First-principles data

HSE06 predicts that BaCaSnAsP (Cmc21) has a formation energy of -0.9 eV per atom.
PBEsol predicts that Ba2Cu2BiS5 (C2/m, #12) (remark: without LO-TO splitting) has a highest zone-center phonon frequency of 347 cm⁻¹.
LDA gives a neutral Si-on-Se antisite (SiSe) in a sheet of Si2Se (24-site supercell) an ionization potential of 4.8 eV.
HSE06 gives Pb incorporated on the Pt sublattice (PbPt) in RuPtNiAl3 (P4mm, #99) (1 out of 4) a substitution energy of 5.0 eV.
PBEsol+DMFT gives Si incorporated on the Al sublattice (SiAl) in Fe5Al3 (Im-3m, #229) (1 out of 12) a largest lasting moment of a d shell in the paramagnet of 2.115 μB and a largest instantaneous moment of a d shell of 2.471 μB.
r2SCAN predicts that Cu incorporated on the Ni sublattice (CuNi) (next to 4 B, 6 Co, 1 Fe and 4 Ni) in FeCo4Ni3B4 (Amm2, #38) (1 out of 9) has a density of states within about 0.4 eV of the Fermi level of 0.600 states/eV per atom, a spin polarisation near the Fermi level of -52.06 %, a net spin moment of the cell of 24.79 μB and a largest spin moment on one atom of 2.703 μB.
PBEsol gives Ni5Ga4Al (110) (P4/mmm, #123) (d_slab = 8.2 Å) (remark: doubtful) a density of states within about 0.2 eV of the Fermi level of 0.582 states/eV per atom.
PET-OMat-S (machine-learned potential) gives La2Y6Ge3Se5 (R-3m, #166) a bulk modulus of 65 GPa.
r2SCAN predicts that Ga incorporated on the B sublattice (GaB) in Sc2Rh5B2Si (P4/mbm, #127) (1 out of 8) has a lattice constant a of 9.130 Å, a lattice constant c of 3.159 Å, a mean distance from the doped site to its 6 nearest neighbours of 2.400 Å and a change in volume per atom of 2.272 %.
PBEsol gives Pd2P (110) (Fm-3m, #225) (d_slab = 10.0 Å) a density of states within about 0.2 eV of the Fermi level of 0.677 states/eV per atom.
PET-OMAD-S (machine-learned potential) gives Ti4CoRu5Ir2Al4 (I4mm, #107) (pair in the far arrangement) an interaction energy of the pair (negative for attraction) of 0.197 eV.
HSE06 gives the (111) surface of Cs2CeI6 (Fm-3m) (6.8 Å film) a calculated smallest direct gap of 2.040 eV.
SevenNet-0+D3(BJ) (machine-learned potential) predicts that a neutral Sn-site vacancy (VSn) (site 1 of 2) in Sn2WMoS8 (P3m1, #156) (supercell size: 36 atoms, reference: pure elements) has a formation energy of 3.8 eV.
RPA@r2SCAN predicts that NaTiAlTaO6 (R3, #146) (remark: doubtful: it includes the strain energy of another functional's geometry) has an energy of mixing from NaAl2TaO6 and NaTi2TaO6 in the R-3 structure of 5.660 meV/atom.
r2SCAN gives a neutral Au-on-Ca antisite (AuCa) in Ca3YAu4 (Im-3m, #229) (32-site supercell) a mean outward shift of the defect site's first shell of neighbours of 0.088 Å and a largest shift of a host atom of 0.212 Å.
HSE06 gives Ca2Ge3O8 (110) (C2/m, #12) (d_slab = 5.1 Å) a calculated band gap of 4.9 eV.
PBEsol predicts that a neutral O-site vacancy (VO) in Zr4O (Pm-3m, #221) (oxygen-rich, 40 atoms/cell) has a formation energy of 6.3 eV.
HISS gives a film with its surfaces parallel to the (10-10) planes of Hf6Sb2As (slab thickness of about 13 Å, indexed in the ordered cell, Hf atoms nearest the surface replaced with Ti) a net magnetic moment of 0.3 μB per atom.
MACE-MPA-0 (machine-learned potential) predicts that a neutral Pd vacancy (site 1 of 2) in TiFePd4 (Cmmm) (36-atom cell, from the pure elements) has a formation energy of 1.8 eV.
r2SCAN gives P incorporated on the N sublattice (PN) (site 2 of 3) in Ga6Al2N3As5 (P1, #1) (1 out of 6) a calculated gap between filled and empty levels of 0.000 eV.
r2SCAN predicts that Co4Ga3Al (110) (P4/mmm, #123) (d_slab = 6.0 Å) has a surface energy of 1.9 J/m².
PBEsol gives Au substituting for Pd in CaPd4Ge2 (P42/mnm) (1 in 16) a substitution energy of 0.5 eV.
PBEsol gives Rb2MnHgCl6 (11-20) (R-3, #148) (d_slab = 10.9 Å) (remark: not the ground state) an electron affinity of 4.5 eV.
GFN1-xTB (tight binding) gives Sb incorporated on the Ge sublattice (SbGe) (site 1 of 11) in SnGe11 (Pm, #6) (1 out of 44) a density of states within about 0.4 eV of the Fermi level of 0.159 states/eV per atom.
PBEsol predicts that a neutral Ti-on-Al antisite (TiAl) (5-fold site) in Ti2CoCu3Al2 (Pm, #6) (supercell size: 32 atoms, reference: pure elements) has a formation energy of 0.2 eV.
SevenNet-0 (machine-learned potential) predicts that Fe4Pt3Ni7 (P4/mmm, #123) has a formation energy of 0.0 eV per atom.
PBEsol0 predicts that Hf2Ti4SiGeO16 (Immm, #71) has an onset of strong absorption (10 per μm) of 5.182 eV, a reflectance at 589 nm of 13.68 %, a refractive index at 589 nm of 2.174, an extinction coefficient at 589 nm of 0.000, a refractive index at 193 nm of 2.269 and an extinction coefficient at 193 nm of 1.464.
HISS gives In5P2AsSb2 (100) (Imm2, #44) (d_slab = 8.7 Å) a calculated smallest direct gap of 1.791 eV.
r2SCAN+D4 gives CaAg2Se2 (P-3m1) (remark: doubtful: it includes the strain energy of another functional's geometry) a formation energy of -1.0 eV per atom.
HSE06 predicts that a free-standing 2D crystal of HfS2Cl2 has a lattice constant a of 6.399 Å, a lattice constant b of 11.75 Å and a height between the outermost atoms of 3.939 Å.
TASK predicts that the (100) surface of Ge2STe (P21/m) (11.5 Å film) has an ionization potential of 4.5 eV.
LDA gives a neutral Ga-on-Zr antisite (GaZr) in Zr2Pt2GaAl (P-6m2, #187) (36-site supercell) (remark: doubtful: the cells may differ in a second way, such as a distortion that only some of them made, so their differences needn't come from the stated change) a density of states within about 0.4 eV of the Fermi level of 0.626 states/eV per atom.